{"compound": "substitutional nitrogen (N_O) with additional hydrogen near the a-Al2O3/a-InGaZnO4 heterointerface", "system": "2.7 Å deep in a-InGaZnO4, measured from interface 2", "method": "TASK", "remark": "one site in one model; includes a wider rearrangement of the stack; an unsure charge correction; its depth differs with its charge; the same calculation in HSE06 missed its lab check", "(+3/0) charge transition level above the VBM of amorphous InGaZnO4 [eV]": 1.01}
{"compound": "interstitial H near the interface of amorphous SiO2 on amorphous InGaZnO4 (model 2)", "system": "4.0 Å into the amorphous SiO2 from interface 2, bonded to 1 O at charge +1, bonded to 1 Si at charge -1", "method": "DFT-r2SCAN", "remark": "one site in one model; one charge is only metastable; its depth differs with its charge; the same calculation in HSE06 missed its lab check", "(+1/0) charge transition level above the VBM of amorphous InGaZnO4 [eV]": 4.64, "(+1/-1) charge transition level above the VBM of amorphous InGaZnO4 [eV]": 3.16}